Simulation summary

Formula	Space group	System	Method	Remark	Result
Fe2NiAs(100)	I4/mmm	3.5 Å thick film	r²SCAN	-	density of states within about 0.2 eV of the Fermi level 0.546 states/eV per atom; spin polarisation near the Fermi level -36.52 %; largest spin moment on one atom 3.163 μB
Ta3Ru2Al	P4/mmm	-	r²SCAN	-	density of states within about 0.2 eV of the Fermi level 0.594 states/eV per atom
BaIrO3 (barium iridate)	P6_3mc	(11-20) face, 11.4 Å thick film	r²SCAN	-	density of states within about 0.2 eV of the Fermi level 0.424 states/eV per atom
CaZn	Pm-3m	-	r²SCAN	-	density of states within about 0.2 eV of the Fermi level 0.621 states/eV per atom; mean Fermi velocity 6.993 10⁵ m/s
FePt2Au	P4/mmm	-	v2-sregTM	-	density of states within about 0.2 eV of the Fermi level 0.617 states/eV per atom; mean Fermi velocity 5.640 10⁵ m/s; spin polarisation near the Fermi level -40.60 %; largest spin moment on one atom 3.056 μB
Pd4AuIn(100)	C2/m	16.8 Å thick film	DFT-LDA	doubtful	density of states within about 0.2 eV of the Fermi level 0.577 states/eV per atom
CrIr5(110)	P4/mmm	5.7 Å thick film	optB88-vdW	-	density of states within about 0.2 eV of the Fermi level 1.392 states/eV per atom; spin polarisation near the Fermi level 7.03 %; largest spin moment on one atom 2.879 μB
CSi7(100)	C2/m	11.2 Å thick film	GGA-PBEsol	-	density of states within about 0.2 eV of the Fermi level 0.334 states/eV per atom
PtPdSi4(11-20)	R-3m	8.2 Å thick film	DFT-LDA	-	density of states within about 0.2 eV of the Fermi level 0.222 states/eV per atom
Sc3Pt3CuGe2(10-10)	P-62m	22.7 Å thick film	r2SCAN+SOC	-	density of states within about 0.2 eV of the Fermi level 0.529 states/eV per atom
Au5Zn4Al	P4/mmm	-	GGA-PBEsol	-	density of states within about 0.2 eV of the Fermi level 0.242 states/eV per atom
VNiGa	P63/mmc	-	HSEsol+SOC	-	density of states within about 0.2 eV of the Fermi level 0.645 states/eV per atom
Mg2LaAu4Zn(10-10)	R-3m	6.5 Å thick film	r²SCAN	-	density of states within about 0.2 eV of the Fermi level 0.378 states/eV per atom
Ti2CuH2(100)	I4/mmm	6.2 Å thick film	HSEsol	-	density of states within about 0.2 eV of the Fermi level 0.337 states/eV per atom
HfAg	-	(001) film, about 13 Å thick	PBEsol+SOC	-	density of states within about 0.2 eV of the Fermi level 0.945 states/eV per atom
MnFeGe(100)	Pnma	12.8 Å thick film	HSE	-	density of states within about 0.2 eV of the Fermi level 0.283 states/eV per atom; spin polarisation near the Fermi level 3.78 %; largest spin moment on one atom 3.978 μB
MgTa4Rh5(110)	P4/mmm	8.2 Å thick film	r²SCAN	-	density of states within about 0.2 eV of the Fermi level 0.925 states/eV per atom
Ni2Au3CuSn6(11-20)	P-31m	3.6 Å thick film	HSE12	-	density of states within about 0.2 eV of the Fermi level 0.459 states/eV per atom
Zr2VTe6	C2/m	-	rVV10	-	density of states within about 0.2 eV of the Fermi level 0.643 states/eV per atom; spin polarisation near the Fermi level 65.76 %; shear modulus (Hill average) 16.01 GPa; Young's modulus (Hill average) 41.19 GPa; largest spin moment on one atom 1.641 μB; Poisson's ratio (Hill average) 0.286
Y2Sb(100)	P4/nmm	4.4 Å thick film	r2SCAN+SOC	doubtful	density of states within about 0.2 eV of the Fermi level 1.169 states/eV per atom
Ag2Cu2TeO6	-	(010) slab, thickness ≈ 9 Å, indices referred to the ordered cell, Cr substituted for the outermost Cu	r²SCAN	-	density of states within about 0.2 eV of the Fermi level 0.268 states/eV per atom; spin polarisation near the Fermi level -89.53 %; largest spin moment on one atom 2.745 μB
NbMo3(110)	Fm-3m	8.9 Å thick film	GGA-PBEsol	doubtful	density of states within about 0.2 eV of the Fermi level 0.760 states/eV per atom
ZrTiTe3(100)	P2_1/m	13.5 Å thick film	r2SCAN+SOC	-	density of states within about 0.2 eV of the Fermi level 0.762 states/eV per atom
BaMg	-	(101) film, about 12 Å thick	v2-sregTM	-	density of states within about 0.2 eV of the Fermi level 1.077 states/eV per atom